Task: estimate the optB88-vdW result for Hf substituting for Zr in ZrTa2SiC4 (P3m1) (1 in 4).
Answer: density of electronic states g(E) within roughly 0.4 eV on either side of the Fermi level 0.436 states/eV per atom

Experiment gives PdMn (CuAuI type, P4/mmm) an ordered moment of 4.4 μB (for Mn, 298 K, neutron diffraction).
Task: estimate the r2SCAN meta-GGA result for CsCl-type PdMn.
Answer: density of electronic states g(E) within roughly 0.4 eV on either side of the Fermi level 0.481 states/eV per atom and largest local spin magnetic moment μ_spin 4.107 μB

Q: What does DFT-LDA give for a neutral missing Hf atom (next to 3 Se and 3 Te) in a sheet of TiHf2Se4Te2 (supercell size: 27 atoms)?
A: The density of electronic states g(E) within roughly 0.4 eV on either side of the Fermi level is 0.256 states/eV per atom.

Task: estimate the r2SCAN meta-GGA result for Hf at the Sb position in Cu3SbS4 (Pmn2_1, no. 31) (sublattice concentration 1/4).
Answer: density of electronic states g(E) within roughly 0.4 eV on either side of the Fermi level 0.347 states/eV per atom

Q: What does r²SCAN+D3(BJ) give for neutral antisite In on the Zr sublattice in zirconium indium germanide Zr4InGe (P4/mcc, no. 124) (supercell size: 24 atoms)?
A: The density of electronic states g(E) within roughly 0.4 eV on either side of the Fermi level is 0.718 states/eV per atom.

Task: estimate the r²SCAN+rVV10 result for a substitutional Mg atom (12-fold site) in delta-chromium (3.12% Mg substitution).
Answer: density of electronic states g(E) within roughly 0.4 eV on either side of the Fermi level 0.796 states/eV per atom

Task: estimate the HSEsol result for Ag at the Cu position in intermetallic AuCu2Zn (Pmmm, no. 47) (sublattice concentration 1/16).
Answer: density of electronic states g(E) within roughly 0.4 eV on either side of the Fermi level 0.232 states/eV per atom

Task: estimate the r2SCAN meta-GGA result for Mn7As3P (Amm2).
Answer: density of electronic states g(E) within roughly 0.4 eV on either side of the Fermi level 0.526 states/eV per atom, spin polarization ratio near the Fermi energy -11.12 %, largest local spin magnetic moment μ_spin 4.050 μB and mixing energy relative to Mn7P4 and Mn7As4 in the P-6m2 structure 23.65 meV atom⁻¹